We ran r²SCAN on Al substituting for Fe (site 1 of 4) in Fe2Co3 in P3m1 (25% Al) and found that its N(E) within ~0.4 eV of EF is 0.890 states/eV per atom, its DOS spin polarization near EF is -67.89 %, its total spin magnetic moment of the cell is 18.73 μB and its largest atomic spin magnetic moment is 2.873 μB. We ran PBEsol on a Sb atom occupying a Te lattice site (SbTe) (site 3 of 3) in a sheet of HfZr2Se3Te3 (1 of 9 replaced) and found that its N(E) within ~0.4 eV of EF is 0.262 states/eV per atom. When a neutral Zr vacancy (VZr) (site 1 of 2) in Zr2MoN3 in C2/m (36 atoms/cell) is calculated with r²SCAN, the N(E) within ~0.4 eV of EF is 0.331 states/eV per atom. We ran HSE06 on Sr2Zr2Sb2OF2 in I4/mmm and found that its N(E) within ~0.4 eV of EF is 0.230 states/eV per atom. We ran LDA on a neutral Ca vacancy (VCa) in Ca2Zn3Ga4Al in P-4m2 (40 atoms/cell) and found that its N(E) within ~0.4 eV of EF is 0.312 states/eV per atom. We ran HSE06 on Cr at a substitutional site (CrW) (12-fold site) in β-W (1 of 32 replaced) and found that its N(E) within ~0.4 eV of EF is 0.275 states/eV per atom. We ran PBEsol on Ba2Pt6SnGe in C2/m and found that its N(E) within ~0.4 eV of EF is 0.346 states/eV per atom. When an Y atom occupying a Sr lattice site (YSr) in SrPdAg4 in F-43m (1 of 4 replaced) is calculated with r²SCAN (remark: doubtful: the average over energy may be far from the value at the Fermi level itself, and can even change the other way), the N(E) within ~0.4 eV of EF is 0.318 states/eV per atom. When a neutral Cu vacancy (site 3 of 4) in Au5Cu7 in C2/m (36-atom cell) is calculated with HSE06, the N(E) within ~0.4 eV of EF is 0.226 states/eV per atom. When Sc6Al2O in Fm-3m is calculated with PBEsol, the N(E) within ~0.4 eV of EF is 0.950 states/eV per atom, the Hill-averaged shear modulus GH is 53.04 GPa, the Hill-averaged Young's modulus is 131.5 GPa, the elastic constant C11 is 135.7 GPa, the elastic constant C12 is 58.63 GPa and the elastic constant C44 is 65.72 GPa. We ran PBEsol on Cr2Ir2C in C2/m and found that its N(E) within ~0.4 eV of EF is 0.790 states/eV per atom. When an I atom occupying a Te lattice site (I_{Te}) in VPt2Se4Te2 in C2/m (1 of 6 replaced) is calculated with vdW-DF2, the N(E) within ~0.4 eV of EF is 0.509 states/eV per atom, the DOS spin polarization near EF is 51.47 %, the total spin magnetic moment of the cell is 5.179 μB and the largest atomic spin magnetic moment is 1.698 μB. When AlB2-type TiB2 in P6/mmm is calculated with HSE12s, the N(E) within ~0.4 eV of EF is 0.109 states/eV per atom. When Ca2Pt4Al3Si in P-4m2 is calculated with r²SCAN, the N(E) within ~0.4 eV of EF is 0.448 states/eV per atom. We ran PBEsol on a Fe atom occupying a Mo lattice site (FeMo) (next to 8 Mo) in W3Mo5 in Im-3m (1 of 20 replaced) and found that its N(E) within ~0.4 eV of EF is 0.612 states/eV per atom, its DOS spin polarization near EF is 3.47 % and its largest atomic spin magnetic moment is 2.483 μB. We ran r²SCAN on a neutral Nb-on-Ta antisite in TaNbCN in P63mc (32-atom cell) and found that its N(E) within ~0.4 eV of EF is 0.301 states/eV per atom. When a Mn atom occupying a Sc lattice site (MnSc) in YScPt2 in Fm-3m (1 of 8 replaced) is calculated with r²SCAN, the N(E) within ~0.4 eV of EF is 0.520 states/eV per atom, the DOS spin polarization near EF is -1.63 %, the total spin magnetic moment of the cell is 4.812 μB and the largest atomic spin magnetic moment is 4.566 μB. We ran HSE06 on CoPdNi4B2 in Pm and found that its N(E) within ~0.4 eV of EF is 0.385 states/eV per atom, its DOS spin polarization near EF is -20.90 % and its largest atomic spin magnetic moment is 2.225 μB. We ran HSE06 on a Pb atom occupying an Ag lattice site (PbAg) in L1₂-ordered Pt3Ag (1 of 8 replaced) and found that its N(E) within ~0.4 eV of EF is 0.614 states/eV per atom. When ScMo3Fe8 in P3m1 is calculated with TM (remark: doubtful), the N(E) within ~0.4 eV of EF is 1.123 states/eV per atom, the DOS spin polarization near EF is 0.73 % and the largest atomic spin magnetic moment is 2.188 μB. We ran r²SCAN on CrNi7 in Fm-3m and found that its N(E) within ~0.4 eV of EF is 1.202 states/eV per atom, its DOS spin polarization near EF is -27.58 % and its largest atomic spin magnetic moment is 2.718 μB. We ran HSE03 on a Lu atom occupying a Rh lattice site (LuRh) in A15 Cr3Rh (dopant: Lu, 25%) and found that its N(E) within ~0.4 eV of EF is 0.929 states/eV per atom. We ran SCAN+rVV10 on LaPdGe2 in Cmcm and found that its N(E) within ~0.4 eV of EF is 0.394 states/eV per atom. We ran HSE06 on a neutral V vacancy (14-fold site) in V6Ga2C in I4/mmm (36-atom cell) (remark: doubtful: the average over energy may be far from the value at the Fermi level itself, and can even change the other way) and found that its N(E) within ~0.4 eV of EF is 0.497 states/eV per atom. When Co4V2Si3Ge in Amm2 is calculated with PBEsol (remark: doubtful), the N(E) within ~0.4 eV of EF is 0.882 states/eV per atom. We ran optPBE-vdW on Ag3Zn2Al6 in R-3m and found that its N(E) within ~0.4 eV of EF is 0.334 states/eV per atom. We ran N12 on a neutral Fe vacancy (VFe) (site 2 of 5) in Fe7Pt3Ni2 in P2/m (24 atoms/cell) and found that its N(E) within ~0.4 eV of EF is 1.020 states/eV per atom, its DOS spin polarization near EF is -38.93 %, its total spin magnetic moment of the cell is 39.1 μB and its largest atomic spin magnetic moment is 2.740 μB. When Mg3CuO4 in Pm-3m is calculated with r2SCAN-L, the N(E) within ~0.4 eV of EF is 0.175 states/eV per atom and the formation energy referenced to the Fm-3m phases of MgO and CuO is -18.43 meV per atom. We ran vdW-DF2 on Ti substituting for Pt in NiAs-type PtSn in P63/mmc (1 in 16) and found that its N(E) within ~0.4 eV of EF is 0.433 states/eV per atom. When a Fe atom occupying a Cu lattice site (FeCu) (site 3 of 4) in HfZrCu6 in Pmm2 (1 of 24 replaced) is calculated with r²SCAN, the N(E) within ~0.4 eV of EF is 0.489 states/eV per atom. We ran optB88-vdW on Nb8CN4 in P4/mmm and found that its N(E) within ~0.4 eV of EF is 0.605 states/eV per atom. We ran HSE12s on a Ge atom occupying a Se lattice site (GeSe) (site 1 of 2) in 4Hb-TaSe2 (1 of 24 replaced) and found that its N(E) within ~0.4 eV of EF is 0.449 states/eV per atom.